With PBEsol on r2SCAN+rVV10 geometries, we obtain for a free-standing (001) film of 5 cation layers cut from polar orthorhombic (Pca21) ZrO2 (polar axis c, bare, faces named by its polarization as cut) (remark: not checked against measurements) an energy of the parent bulk crystal relative to the bulk monoclinic (P21/c) phase of 52.3 meV per cation. Calculations on a free-standing (110) slab of cubic (Fm-3m) HfO2 with 7 cation layers (clean surface, symmetry-constrained) with r2SCAN on r2SCAN+rVV10 geometries (remark: not checked against measurements) yield an energy of the parent bulk crystal relative to the bulk monoclinic (P21/c) phase of 233.2 meV per cation. With r2SCAN on r2SCAN+rVV10 geometries, we obtain for a Pca2_1 Hf0.5Zr0.5O2 (001) slab in vacuum (6 cation layers) (polar axis c, Hf and Zr in alternate planes, with 2 × (O replaced by NH) on each face per 26 Å² cell, faces named by its polarization as cut) (remark: not checked against measurements) an energy of the parent bulk crystal relative to the bulk monoclinic (P21/c) phase of 55.3 meV per cation.